Computed values

| crystal | system | functional | remark | d(N–H) [Å] | N–N bond length [Å] | d(N–W) [Å] | H···O distance of the donated hydrogen bond [Å] | height relative to the topmost heavy atom of the surface before adsorption [Å] |
|---|---|---|---|---|---|---|---|---|
| α-cristobalite SiO2 (101) with silanol number α_OH = 4.9 nm⁻² (single silanols) | N atom (in F4H3N2W; bonded to H, N and W; donating an H bond to O) of the adsorbed product of the step O-WF5* + N2H4 → O-WF4(NHNH2)* + HF (earlier: WF6 binds at O-H and loses F as HF), 0.61 nm⁻² coverage | r2SCAN+rVV10 | the product may have lower forms | 1.02 | 1.39 | 1.94 | 2.09 | 1.7 |